DFT results

| formula | symmetry | case | functional | remark | typical distance from Al to the nearest Al [Å] | typical distance from Al to the nearest Sc [Å] | typical distance from Sc to the nearest Sc [Å] |
|---|---|---|---|---|---|---|---|
| ScAl | Pm-3m | randomly placed Sc atoms on Al sites, 6.1 per 100 lattice sites, or 12% of the Al sites, begun with parallel moments | PBEsol | relaxed without spin | 3.30 | 2.88 | 3.05 |